- Sr₅P₈ (C2/m, monoclinic): DFT (r2SCAN) density ρ 3.38 g/cm³, decomposition energy ΔE_d (compound minus competing phases) 2 meV per atom, cohesive energy per atom 3.84 eV atom⁻¹
- RbIrS₂(101̄7) (R3̄m, rhombohedral): DFT (r2SCAN) surface energy 0.57 J/m²